We ran PET-OMat-S (machine-learned potential) on Fe2Ru2Ni (space group I4mm, no. 107) and found that its stiffness matrix element C44 is 73.96 GPa.

We ran vdW-DF-cx on TiMoS2Se2 (space group P3m1, no. 156) (remark: doubtful) and found that its DOS near EF (about ±0.2 eV) is 0.212 states/eV per atom.

When ScAlN2 (space group P4/mmm) is calculated with r²SCAN (remark: doubtful; without LO-TO splitting), the ω_max(Γ) is 655 cm⁻¹.

When PdPt3Ge2Si2 (space group Pm) is calculated with GGA-PBEsol, the ⟨dNN⟩ (Pt site, 10-fold coordination) is 2.694 angstrom.